First-principles data

| crystal | space group | system | theory | C_Q(¹¹⁵In) [MHz] | site spin magnetisation (Voronoi-cell integration) [electrons] |
|---|---|---|---|---|---|
| bixbyite In2O3 | Ia-3 | Tc on In's site, charge +2, spin 1, on the In site with 6 O at a mean 2.19 Å, about C2 symmetry, nucleus: In with 6 O at 2.12 to 2.31 Å, 3.38 Å from the atom with the most spin, mean of 2 alike | DD-PBE0 on HSE06 geometries | 131 | 0.008 |